Calculated properties

Crystal	System	Method	Remark	Radial distance r from the vacancy site to each of the 3 nearest In atoms [Å]	Distance from the vacancy site to the 4th closest In atom [Å]
InN	vacancy on N's site, charge +1	GGA-PBEsol	a lower structure may have been missed; this charge state may not be the stable one	2.14	2.16